When AlBrI$_{2}$ adsorbed on the Al-terminated Al$_{3}$Ta(110) surface is calculated with detailed balance with unit sticking on optB88-vdW//rev-vdW-DF2 (remark: the same calculation in rev-vdW-DF2 missed its lab check on binding energies), the log10 of the desorption rate constant in s⁻¹ (200 °C) is -8.8, the log10 of the desorption rate constant in s⁻¹ (300 °C) is -4.3 and the log10 of the desorption rate constant in s⁻¹ (400 °C) is -1.1.